| formula | symmetry | system | theory | remark | result | measured |
|---|---|---|---|---|---|---|
| CdPdO₂ | Pmna | - | PBE | doubtful | relative permittivity ε_r (electronic contribution, averaged over directions) 8.960; n_∞ (orientational average) 2.993 | - |
| SiGe7 | R3 | - | PBE | - | DOS within ~0.4 eV of E_F 0.201 states/eV per atom; alloy formation energy referenced to the Ia3̄ phases of silicon and germanium 11.98 meV/atom | - |
| LaLuY₂O₆(010) | Cm | 5.5 Å thick | r2SCAN | - | ⟨d_NN⟩ 2.164 Å; film thickness t from the outermost nuclear positions 4.517 Å; shortest interatomic distance 2.010 Å | - |
| Na2LiCo3O6 | C2/m | (100) surface, 18.9 Å film | PET-OMAD-S (machine-learned potential) | - | surface energy per unit area 0.85 J/m^2 | - |
| ordered Hg₀.₅Mg₀.₅S | - | (110) thin film, thickness ≈ 11 Å, indexed as {100} in the underlying cubic cell | PBE | - | theoretical E_g 0.00 eV | - |
| WOs2Al | Fm-3m | - | PBE | doubtful | DOS within ~0.4 eV of E_F 0.644 states/eV per atom | - |
| NbMnN | I4₁md | - | PBE | - | V/N 11.7 Å^3/atom | - |
| Rb₂Cu₂Ti₂P₃N | Fmm2 | - | PBEsol | - | theoretical E_g 0.52 eV | - |
| CaAl2Si2-type BaCd2As2 | P-3m1 | (10-11) surface, 6.9 Å film | HSE06@PBE | - | VBM depth below vacuum 4.49 eV | - |
| orthorhombic tridymite (silicon dioxide) | C222₁ | (110)-oriented surface, 4.4 Å thick | PBEsol+D3(BJ) | - | theoretical E_g 5.52 eV | bulk SiO2 (phase not stated): band gap = 9.0 eV (300 K) |
| LiNbO₃ (LN) | C2/c | (001)-oriented surface, 14.7 Å thick | HSEsol | - | electron affinity 3.12 eV | LiNbO3 (R3c): electron affinity = 1.5 eV |
| PbSnS₂ | Amm2 | V_S⁰ center (5-fold site), relative to the pure elements, supercell of 24 atoms | PET-MAD-S 1.6 (machine-learned potential) | doubtful: it includes the strain energy of another functional's geometry | formation energy E_f 2.55 eV | - |